harmonic transition-state theory on r²SCAN+rVV10//rev-vdW-DF2 gives the H-transfer step from adsorbed CH3C(CH2)N to the Mo(110) surface, CH3C(CH2)N* → CH3C(CH)N* + H* (remark: the same calculation in rev-vdW-DF2 missed its lab check on barriers) a decadic logarithm of the forward rate coefficient in s⁻¹ at 200 °C of 9.3, a decadic logarithm of the forward rate coefficient in s⁻¹ at 300 °C of 10.0, a decadic logarithm of the forward rate coefficient in s⁻¹ at 400 °C of 10.5 and a log10 of the reverse rate constant in s⁻¹ at 300 °C, per site at unit coverages of 4.8.
harmonic transition-state theory on r²SCAN+rVV10//rev-vdW-DF2 gives the reaction CH3C(CH2)C(CH2)CH2* + O* → CH3C(CH)C(CH2)CH2* + OH* on Ru(10-15) (remark: the same calculation in rev-vdW-DF2 missed its lab check on barriers) a log10(kf/s⁻¹) at 200 °C, per site at unit coverages of -6.0, a log10(kf/s⁻¹) at 300 °C, per site at unit coverages of -2.7, a log10(kf/s⁻¹) at 400 °C, per site at unit coverages of -0.3 and a log10 of the reverse rate constant in s⁻¹ at 300 °C, per site at unit coverages of -0.8.